Formula, Symmetry, Case, Functional, Result
SrTe₃, P4̄2₁m, 2 GPa, r2SCANh, calculated minimum direct band gap 1.465 eV
Sb₃AlN₂As₂, P3m1, -, DFT-HSE06, calculated minimum direct band gap 0.509 eV; directionally averaged hole effective mass (harmonic mean) 0.223 m₀
BeZn₅Te₆, P3m1, -, DFT-HSE06, calculated minimum direct band gap 2.434 eV
H₄GeNCl₃, R3, -, DFT-HSE06, calculated minimum direct band gap 2.966 eV
InScBrI₃, P1, -, r2SCAN0+SOC, calculated minimum direct band gap 3.855 eV
BaLaS₂F, P4/nmm, -, revPBE0, calculated minimum direct band gap 2.103 eV
Cd2SSe, P3m1, -, HSE06@PBE, calculated minimum direct band gap 1.505 eV
C₆H₁₀Cl₄N₄Pd, P1̄, fixed C₆H₁₀Cl₄N₄Ni cell, DFT (LDA), calculated minimum direct band gap 1.792 eV
CsNa₂VO₄, I4̄2m, -, DD-RSH-CAM, calculated minimum direct band gap 7.740 eV
cubic lead zirconate, Pm3̄m, -, DFT-HSE06, calculated minimum direct band gap 3.502 eV; median optical transition energy E_med 7.506 eV
C2H5Cl, P21/c, at 3 GPa, DFT (LDA), calculated minimum direct band gap 5.114 eV
KTl2TaSe4, I-42m, -, DFT-HSE06, calculated minimum direct band gap 2.825 eV; directionally averaged hole effective mass (harmonic mean) 0.501 m₀